Simulation summary

Ba2FePaS5 (Cmc21) by r2SCAN+rVV10 -> energy above the convex hull 29 meV per atom, cohesive energy 5.42 eV atom⁻¹, volumetric mass density 5.23 g/cm3, formation energy per atom including spin-orbit coupling -1.916 eV atom⁻¹
Rb4KReO6 (C2/m) by r²SCAN -> energy above the convex hull 3 meV per atom, cohesive energy 4.16 eV atom⁻¹, volumetric mass density 4.98 g/cm3, formation energy per atom including spin-orbit coupling -1.783 eV atom⁻¹